At the r²SCAN level, GaNi4La2Sb3 [P-4m2] shows an average La Bader charge of 1.52 e, an average Ni Bader charge of -0.44 e, an average Ga Bader charge of -0.02 e and an average Sb Bader charge of -0.42 e. At the r²SCAN+rVV10 level, SnGe2I6 [C2/m] shows an average Sn Bader charge of 0.95 e, an average Ge Bader charge of 0.75 e and an average I Bader charge of -0.41 e. At the r²SCAN+rVV10 level, HfGe2F8 [C2/m] shows an average Hf Bader charge of 2.93 e, an average Ge Bader charge of 1.57 e and an average F Bader charge of -0.76 e. According to r²SCAN+rVV10, ordered Hg0.5Cd0.5Te [Cm] has an average Hg Bader charge of 0.19 e, an average Cd Bader charge of 0.60 e and an average Te Bader charge of -0.39 e. According to r²SCAN, Ga2PdRh3 [Pmc21] has an average Rh Bader charge of -0.35 e, an average Pd Bader charge of -0.29 e and an average Ga Bader charge of 0.67 e. According to r²SCAN, TiTaNiPt [P4mm] has an average Ti Bader charge of 1.35 e, an average Ta Bader charge of 0.45 e, an average Ni Bader charge of -0.52 e and an average Pt Bader charge of -1.28 e. According to r²SCAN, InMnSc2C [P4/mmm] has an average Sc Bader charge of 1.55 e, an average Mn Bader charge of 0.47 e, an average In Bader charge of -1.49 e and an average C Bader charge of -2.08 e. At the r²SCAN+rVV10 level, TiPd2Te6 [C2/m] shows an average Pd Bader charge of -0.14 e, an average Ti Bader charge of 1.51 e and an average Te Bader charge of -0.20 e. At the r²SCAN level, In2BaO4 [P21/c] shows an average Ba Bader charge of 1.57 e, an average In Bader charge of 1.91 e and an average O Bader charge of -1.35 e. According to r²SCAN+rVV10, Cs2PuO5 [P4/mmm] has an average Cs Bader charge of 0.90 e, an average Pu Bader charge of 2.81 e and an average O Bader charge of -0.92 e. At the r²SCAN+rVV10 level, AgK6Br5 [C2/m] shows an average K Bader charge of 0.83 e, an average Ag Bader charge of -0.73 e and an average Br Bader charge of -0.84 e. At the r²SCAN level, Y2PSe [Pmmn] shows an average Y Bader charge of 1.78 e, an average P Bader charge of -2.05 e and an average Se Bader charge of -1.52 e. At the r²SCAN level, Zr4CuSi4 [C2/m] shows an average Zr Bader charge of 1.37 e, an average Cu Bader charge of -0.58 e and an average Si Bader charge of -1.22 e. At the r²SCAN level, Pt8Mn2Ti [C2/m] shows an average Ti Bader charge of 1.70 e, an average Mn Bader charge of 1.03 e and an average Pt Bader charge of -0.47 e. At the r²SCAN level, G-phase Co16Ta6Si7 shows an average Ta Bader charge of 1.26 e, an average Co Bader charge of -0.54 e and an average Si Bader charge of 0.14 e. According to r²SCAN+rVV10, KSbP2Se6 [P21] has an average K Bader charge of 0.83 e, an average Sb Bader charge of 1.07 e, an average P Bader charge of 0.41 e and an average Se Bader charge of -0.45 e. At the r²SCAN level, Fe2SrOSe2 [Pmmn] shows an average Sr Bader charge of 1.57 e, an average Fe Bader charge of 1.00 e, an average O Bader charge of -1.32 e and an average Se Bader charge of -1.12 e. At the r²SCAN level, CuPt8Pd2 [C2/m] shows an average Pd Bader charge of 0.13 e, an average Pt Bader charge of -0.09 e and an average Cu Bader charge of 0.47 e. At the r²SCAN level, SnMgY2C [P4/mmm] shows an average Y Bader charge of 1.68 e, an average Mg Bader charge of 1.57 e, an average Sn Bader charge of -2.30 e and an average C Bader charge of -2.62 e. At the r²SCAN level, Y4Mg5Zr [P4/mmm] shows an average Y Bader charge of 1.01 e, an average Mg Bader charge of -0.44 e and an average Zr Bader charge of -1.67 e. According to r²SCAN, LaSc2Fe [P4/mmm] has an average La Bader charge of -0.24 e, an average Sc Bader charge of 1.13 e and an average Fe Bader charge of -2.01 e. At the r²SCAN level, Sr2Ni4InSn3 [P-4m2] shows an average Sr Bader charge of 1.38 e, an average Ni Bader charge of -0.56 e, an average In Bader charge of 0.06 e and an average Sn Bader charge of -0.20 e. At the r²SCAN level, Au2Ti5C3 [R-3m] shows an average Ti Bader charge of 1.63 e, an average Au Bader charge of -1.11 e and an average C Bader charge of -1.98 e. At the r²SCAN level, NpPtK2O6 [I4/mmm] shows an average K Bader charge of 0.88 e, an average Pt Bader charge of 1.35 e, an average Np Bader charge of 2.87 e and an average O Bader charge of -1.00 e. At the r²SCAN level, Nb5Pd [Cmmm] shows an average Nb Bader charge of 0.25 e and an average Pd Bader charge of -1.27 e. At the r²SCAN+rVV10 level, CuHo2KSe4 [Cmcm] shows an average K Bader charge of 0.81 e, an average Ho Bader charge of 1.88 e, an average Cu Bader charge of 0.33 e and an average Se Bader charge of -1.22 e. According to r²SCAN, Sr8Ca [I4/mmm] has an average Sr Bader charge of 0.16 e and an average Ca Bader charge of -1.26 e. At the r²SCAN level, AmNaKF6 [P-1] shows an average K Bader charge of 0.90 e, an average Na Bader charge of 0.91 e, an average Am Bader charge of 2.72 e and an average F Bader charge of -0.76 e. According to r²SCAN, LaCu5In7 [Imm2] has an average La Bader charge of 1.33 e, an average Cu Bader charge of -0.24 e and an average In Bader charge of -0.01 e. At the r²SCAN level, SnHg3H4 [P-1] shows an average Hg Bader charge of -0.08 e, an average Sn Bader charge of 0.30 e and an average H Bader charge of -0.01 e. According to r²SCAN, Nb2CrTe4 [C2/m] has an average Cr Bader charge of 0.94 e, an average Nb Bader charge of 1.05 e and an average Te Bader charge of -0.76 e. At the r²SCAN+rVV10 level, C16H20NiO10 [P-1] shows an average Ni Bader charge of 1.37 e, an average H Bader charge of 0.29 e, an average C Bader charge of 0.33 e and an average O Bader charge of -1.24 e.